DFT results

compound	space group	theory	result
Th6Si5Te3	R-3m	r2SCAN meta-GGA	ρ 8.51 g/cc; energy relative to the most stable decomposition products 5 meV per atom; E_coh per atom 5.73 eV atom⁻¹; DOS at EF 0.42 per eV per atom
BaHfN2	P63/mmc	r2SCAN meta-GGA	ρ 9.25 g/cc; energy relative to the most stable decomposition products 157 meV per atom; E_coh per atom 5.91 eV atom⁻¹
Ta2BSe2	P-3m1	r²SCAN+D4	ρ 9.74 g/cc; energy relative to the most stable decomposition products 13 meV per atom; DOS at EF 0.31 per eV per atom
ScNbN2	R-3m	r2SCAN meta-GGA	ρ 6.35 g/cc; E_coh per atom 6.80 eV atom⁻¹; DOS at EF 0.014 per eV per atom